With GFN1-xTB (tight binding), we obtain for Bi3SbTe6 (R3m) ((0001) in-plane biaxial strain of -1.5%, no out-of-plane cell relaxation) a ΔE vs. the undeformed cell of 4.353 meV atom⁻¹ and an avg. in-plane stress (+ = tension) of -1.531 GPa.